Q: What does LDA give for SnPb3Se2Te2 (space group I4/mmm) (remark: doubtful: the cell and its end members may not have kept one structure)?
A: The ΔE_mix vs. P4/mmm Pb2SeTe and P4/mmm Sn2SeTe is -2.777 meV per atom.